Compound, Space group, System, Method, Remark, Result
La5FeAg2, Pbam, -, DFT-PBEsol, -, lattice parameter a 9.054 Å; length of lattice vector b 12.17 Å; cell parameter along the c axis 4.090 Å; theoretical density 7.121 g cm⁻³; ⟨dNN⟩ 2.829 Å; smallest interatomic separation 2.666 Å
RuNi, P3m1, "(11-20) surface, 5.3 Å film", DFT-HSE06, doubtful, vacuum work function 4.2 eV
MnPdO4, C2/m, "free-standing 2D crystal, 2-layer-thick film", rVV10, not the ground state, ionisation energy 7.7 eV
Ca4FeO5 (110) surface, I4/m, slab thickness = 10.4 Å, r2SCAN+rVV10, -, magnetic moment 0.4 Bohr magnetons per atom
Pd2Au3Sn2 (010) surface, C2/m, slab thickness = 8.7 Å, HSE12s, -, calculated bandgap energy 0.0 eV
BaSr5Ti4O14, Cmmm, -, DFT-PBEsol, -, formation enthalpy -3.2 eV/atom
Cd3Zn3S2Te2Se2, Pm, -, DFT-r2SCAN, -, "directional harmonic mean hole mass ⟨1/mh*⟩⁻¹ 0.305 m0; E_mix (ref. Cd3Zn3S2Se4 and Cd3Zn3S2Te4, both Pm) -0.361 meV/atom"
ZrWN2, P-6m2, "Hf substituting for Zr, 1 in 8", r2SCAN+rVV10, doubtful, "near-Fermi-level density of states (DOS, window half-width ≈ 0.4 eV) 0.367 states/eV per atom"
MoReS3Te, Pm, "P on the S site (PS) (site 1 of 3), 16.7% P doping", optB88-vdW, -, "near-Fermi-level density of states (DOS, window half-width ≈ 0.4 eV) 0.467 states/eV per atom"
AgSn4Sb5, I4/mmm, "Zn on the Sn site (ZnSn) (site 2 of 2), site fraction 1/20", DFT-PBEsol, "doubtful: the cells may differ in a second way, such as a distortion that only some of them made, so their differences needn't come from the stated change", "near-Fermi-level density of states (DOS, window half-width ≈ 0.4 eV) 0.485 states/eV per atom"
LaPdGaAl2 (010) surface, Imm2, slab thickness = 8.7 Å, BEEF-vdW, -, "near-Fermi-level density of states (DOS, window half-width ≈ 0.2 eV) 0.686 states/eV per atom"
SrCaGe, P31m, -, HISS, -, calculated largest energy gap near the Fermi level 0.368 eV; calculated HOMO-LUMO gap 0.368 eV
TiSiSb, P4/nmm, "(100) surface, 9.0 Å film", DFT-HSE06, -, vacuum work function 4.4 eV
ScVPd14, P4/mmm, "neutral Pd vacancy (Vac_{Pd}) (site 2 of 5), calculated in a cell of 32 atoms", DFT-r2SCAN, -, "near-Fermi-level density of states (DOS, window half-width ≈ 0.4 eV) 1.070 states/eV per atom; degree of spin polarisation around EF 19.85 %; net spin magnetisation per cell 1.535 Bohr magnetons; largest atomic spin magnetic moment 1.721 Bohr magnetons"
AgCu6 (110) surface, Immm, slab thickness = 8.4 Å, DFT-HSE06, -, vacuum work function 4.6 eV
RbBa2TaO5 (010) surface, Immm, slab thickness = 12.9 Å, DFT (LDA), -, EA 2.4 eV